When tetragonal SrSeO₄ (#88) (biaxially strained by -1.5% in the (001) plane) is calculated with PET-MAD-S 1.6 (machine-learned potential), the ΔE vs. the undeformed cell is 3.145 meV/atom and the mean in-plane normal stress in the tension-positive convention is -2.504 GPa.

We ran DFT (PBEsol) on rhombohedral NbKO₃ (biaxially strained by -2% in the (112̄0) plane) and found that its ΔE vs. the undeformed cell is 8.656 meV/atom and its mean in-plane normal stress in the tension-positive convention is -5.875 GPa.

We ran DFT (PBEsol) on K2SeI4 (I4/mmm) (+1.12% shear strain between [001] and [110]) and found that its ΔE vs. the undeformed cell is 0.065 meV/atom and its shear stress is 0.045 GPa.

When trigonal RhLiRbCsBr₆ (#156) (biaxially strained by +3% in the (112̄0) plane) is calculated with AM05, the ΔE vs. the undeformed cell is 3.740 meV/atom and the mean in-plane normal stress in the tension-positive convention is 0.583 GPa.

When perovskite TaKO₃ (under +2.4% shear between [001] and [110]) is calculated with DFT (PBEsol), the ΔE vs. the undeformed cell is 2.268 meV/atom and the shear stress is 2.392 GPa.

We ran N12 on In4AlAs4Sb (R3m) (+2.25% shear strain between [1-100] and [11-20]) and found that its ΔE vs. the undeformed cell is 1.388 meV/atom and its shear stress is 0.711 GPa.

We ran PET-OMat-S (machine-learned potential) on gamma′-AlNi₃ (#221) (+2% uniaxial strain parallel to [001]) and found that its ΔE vs. the undeformed cell is 1.741 meV/atom and its applied uniaxial stress (σ > 0 for tension) is 2.585 GPa.

We ran DFT (PBEsol) on cubic ZnBa₂SeO₆ (#225) ((001)-plane biaxial strain: +2.4%, cell clamped out of plane) and found that its ΔE vs. the undeformed cell is 11.07 meV/atom and its mean in-plane normal stress in the tension-positive convention is 5.306 GPa.

When wurtzite AlN (P63mc) (-2.25% biaxial strain in the (11-20) plane) is calculated with DFT (PBEsol), the ΔE vs. the undeformed cell is 13.01 meV/atom and the mean in-plane normal stress in the tension-positive convention is -8.658 GPa.

When monoclinic Ge₃Si₆C (#8) (-3% uniaxial strain parallel to [001]) is calculated with r2SCAN+rVV10, the ΔE vs. the undeformed cell is 11.33 meV/atom and the applied uniaxial stress (σ > 0 for tension) is -6.476 GPa.

When LaInTe2 (R3m) (-1% uniaxial strain along [11-20]) is calculated with DFT-LDA, the ΔE vs. the undeformed cell is 0.317 meV/atom and the applied uniaxial stress (σ > 0 for tension) is -0.281 GPa.

We ran GFN1-xTB (tight binding) on trigonal SnGeSi (#156) (biaxially strained by -2% in the (0001) plane) and found that its ΔE vs. the undeformed cell is 7.339 meV/atom and its mean in-plane normal stress in the tension-positive convention is -2.167 GPa.

We ran PET-OMat-S (machine-learned potential) on trigonal B₃P₂Sb (#156) (biaxially strained by -0.75% in the (0001) plane) and found that its ΔE vs. the undeformed cell is 1.579 meV/atom and its mean in-plane normal stress in the tension-positive convention is -2.455 GPa.

We ran DFT (PBEsol) on rhombohedral CuScO₂ ((112̄0)-plane biaxial strain: +1.5%, cell clamped out of plane) and found that its ΔE vs. the undeformed cell is 7.021 meV/atom and its mean in-plane normal stress in the tension-positive convention is 5.783 GPa.

We ran Tersoff (force field) on wurtzite GaN (under +2.25% shear between [112̄0] and [11̄00]) and found that its ΔE vs. the undeformed cell is 1.682 meV/atom and its shear stress is 2.140 GPa.

We ran PET-OMAD-S+D3(BJ) (machine-learned potential) on 3R-InSe (under +1.5% shear between [11̄00] and [0001]) and found that its ΔE vs. the undeformed cell is 0.279 meV/atom and its shear stress is 0.226 GPa.

We ran DFT (PBEsol) on orthorhombic ordered Sc₀.₇₅Ga₀.₂₅N (#65) ((010)-plane biaxial strain: -1.5%, cell clamped out of plane) and found that its ΔE vs. the undeformed cell is 8.785 meV/atom and its mean in-plane normal stress in the tension-positive convention is -8.684 GPa.

We ran PET-MAD-S 1.6 (machine-learned potential) on orthorhombic ordered Sc₀.₂₅Al₀.₇₅N (#38) (biaxially strained by -1% in the (010) plane) and found that its ΔE vs. the undeformed cell is 2.648 meV/atom and its mean in-plane normal stress in the tension-positive convention is -3.705 GPa.

When monoclinic AuNa₄IBrCl (#10) (+1.6% strain along [001], no Poisson relaxation) is calculated with MACE-MPA-0 (machine-learned potential), the ΔE vs. the undeformed cell is 0.709 meV/atom and the applied uniaxial stress (σ > 0 for tension) is 0.495 GPa.

When rhombohedral ZnBe₃S₂Se₂ (#160) (biaxially strained by -3% in the (0001) plane) is calculated with DFT (r2SCAN), the ΔE vs. the undeformed cell is 18.50 meV/atom and the mean in-plane normal stress in the tension-positive convention is -6.071 GPa.

We ran r2SCAN+rVV10 on Cs4AuCuAs2 (C2/m) (-1.5% uniaxial strain along [100]) and found that its ΔE vs. the undeformed cell is 0.496 meV/atom and its applied uniaxial stress (σ > 0 for tension) is -0.308 GPa.

We ran WC on MgHgZn2Se4 (P-4m2) (-3% biaxial strain in the (001) plane) and found that its ΔE vs. the undeformed cell is 7.031 meV/atom and its mean in-plane normal stress in the tension-positive convention is -1.572 GPa.

We ran DFT (PBEsol) on tetragonal PtS (#84) ((001)-plane biaxial strain: +1.5%, cell clamped out of plane) and found that its ΔE vs. the undeformed cell is 8.294 meV/atom and its mean in-plane normal stress in the tension-positive convention is 5.075 GPa.

When RuAl2 (I4/mmm) (-0.75% uniaxial strain along [110]) is calculated with hybrid DFT (HSE06), the ΔE vs. the undeformed cell is 0.795 meV/atom and the applied uniaxial stress (σ > 0 for tension) is -2.501 GPa.

When rhombohedral AuScO₂ (#166) ((0001)-plane biaxial strain: +3%, cell clamped out of plane) is calculated with SCAN+rVV10, the ΔE vs. the undeformed cell is 20.03 meV/atom and the mean in-plane normal stress in the tension-positive convention is 7.965 GPa.

We ran r2SCAN+D3(BJ)-ATM on alpha-Li₂O ((110)-plane biaxial strain: +2.4%, cell clamped out of plane) and found that its ΔE vs. the undeformed cell is 6.177 meV/atom and its mean in-plane normal stress in the tension-positive convention is 4.986 GPa.

We ran DFT (PBEsol) on tetragonal Al₂TeSe₄ (#87) (biaxially strained by -1% in the (001) plane) and found that its ΔE vs. the undeformed cell is 0.859 meV/atom and its mean in-plane normal stress in the tension-positive convention is -0.491 GPa.

When TaNbCuAl3 (R3m) (+1% uniaxial strain along [1-100]) is calculated with hybrid DFT (HSE06), the ΔE vs. the undeformed cell is 1.291 meV/atom and the applied uniaxial stress (σ > 0 for tension) is 2.934 GPa.

When triclinic Sn₂CdZnP₃As (#1) (biaxially strained by +1% in the (001) plane) is calculated with DFT (PBEsol), the ΔE vs. the undeformed cell is 1.328 meV/atom and the mean in-plane normal stress in the tension-positive convention is 0.867 GPa.

When InGaAl2P4 (Amm2) (-0.5% biaxial strain in the (001) plane) is calculated with DFT (PBEsol), the ΔE vs. the undeformed cell is 0.445 meV/atom and the mean in-plane normal stress in the tension-positive convention is -0.601 GPa.

When Mg2Cd3S5 (R3m) (-0.75% biaxial strain in the (0001) plane) is calculated with MS1, the ΔE vs. the undeformed cell is 1.030 meV/atom and the mean in-plane normal stress in the tension-positive convention is -0.781 GPa.

We ran Stillinger-Weber (force field) on Zn5S2SeTe2 (Cm) (+2% biaxial strain in the (001) plane, other dimensions held) and found that its ΔE vs. the undeformed cell is 11.22 meV/atom and its mean in-plane normal stress in the tension-positive convention is 3.588 GPa.